Computed values

bare wurtzite ZnO(10-10), surface Zn atom (bonded to 3 O, and to Cl of the adsorbate; 0.1 Å below the adsorbate-free surface's top heavy atom; one of 2 alike) beside intact adsorbed HfCl4, coverage 0.75 per nm² by r2SCAN ΔSCF on r2SCAN+rVV10 geometries (remark: its lab check passed, but had no case like this) => core-level Zn 2p3/2 binding-energy shift (relative to the substrate's own line) 1.00 eV, initial-state part of the Zn 2p3/2 shift (relative to the substrate's own line) 0.97 eV, final-state (screening) part of the Zn 2p3/2 shift (relative to the substrate's own line) 0.03 eV